First-principles data

Formula	Symmetry	Case	Theory	Remark	Result
sylvanite (AuAgTe₄)	-	Ag_Au⁰, pure-element reservoirs, 24-atom supercell	optB88-vdW	doubtful: it includes the strain energy of another functional's geometry	formation energy 0.3 eV
AgCuAl₂Se₄	I-42m, no. 121	(100) surface plane, 14.0 Å slab	r²SCAN+D3(BJ)	-	ionization energy 5.7 eV
AgSbS	Pnma, no. 62	(100) surface plane, 12.3 Å slab	HSE12s+SOC	-	ionization energy 5.2 eV
A15 V3Ge	Pm-3n	Rh substituting for Ge, 1 in 8	DFT (PBEsol)	-	density of states within about 0.4 eV of the Fermi level 1.140 states/eV per atom
α2-Ti₃Al	-	Hg_Al, 1 out of 12	AM05	doubtful: it includes the strain energy of another functional's geometry	substitution energy 0.9 eV
Zn2SeTe	I-42d	(110) surface, 10.4 Å film	hybrid DFT (HSE06)	-	surface energy 0.3 J/m2
CsRbTe	F-43m, no. 216	-	hybrid DFT (HSE06)	-	calculated widest gap near the Fermi level 2.575 eV; calculated gap between filled and empty levels 2.575 eV
Au₃Sn₂Sb	C2/c, no. 15	(110) surface plane, 13.1 Å slab	r²SCAN+D3(BJ)-ATM	doubtful: it includes the strain energy of another functional's geometry	surface energy 0.8 J/m2
HfScNbB₆	P-6m2, no. 187	-	DFT (r2SCAN)	-	density of states within about 0.4 eV of the Fermi level 0.110 states/eV per atom; shear modulus (Hill average) 248.1 GPa; Young's modulus (Hill average) 561.0 GPa; energy of mixing from Sc2NbB6 and Hf2NbB6 in the P6/mmm structure -32.64 meV/atom; Poisson's ratio (Hill average) 0.131; longitudinal speed of sound in a polycrystal 8.930 km/s
Y₄AgAl₃	P4/mmm, no. 123	(110) surface plane, 5.0 Å slab	hybrid DFT (HSE06)	doubtful: it includes the strain energy of another functional's geometry	surface energy 1.1 J/m2
SrSnS2	P21/m	(100) surface, 8.4 Å film	HISS	-	calculated band gap 2.1 eV
Mn₂FeInN	P4/mmm, no. 123	Vac_Fe⁰, 30-atom host supercell	hybrid DFT (HSE06)	-	density of states within about 0.4 eV of the Fermi level 0.267 states/eV per atom; spin polarisation near the Fermi level -14.62 %; net spin moment of the cell 58.74 μB; largest spin moment on one atom 3.720 μB
Sc₄Rh₅In	P4/mmm, no. 123	-	PET-OMAD-S+D3(BJ) (machine-learned potential)	-	elastic constant C44 73.27 GPa; Poisson's ratio (Hill average) 0.335; longitudinal speed of sound in a polycrystal 5.234 km/s; transverse speed of sound in a polycrystal 2.609 km/s; elastic Debye temperature 349.5 K
Cs₃PdH₅	P4/mbm, no. 127	Vac_H⁰ (6-fold site), 36-atom host supercell	DFT (r2SCAN)	-	net spin moment of the cell 1 μB; largest spin moment on one atom 0.026 μB
antiperovskite Sc₃InN	-	-	HSEsol	-	calculated band gap 0.0 eV
NaSrLaBr₆	P3, no. 143	Vac_Br⁰ (next to 8 Br, 2 La, 1 Na and 1 Sr), pure-element reservoirs, 27-atom supercell	r²SCAN+D3(BJ)	-	formation energy 4.0 eV